Q: What does vdW-DF2 give for H2O on p(2×2)-O/Ru(0001), 0.25 ML O in hcp hollows (adsorbed without dissociation, 0.99/nm²)?
A: The shortest bond length between an O atom of the adsorbate and an Ru atom of the surface is 2.37 Å.